* orthorhombic Ti2MoNbO8 in #21, biaxially strained by -1.5% in the (001) plane: GGA-PBEsol V/N 12 A^3/atom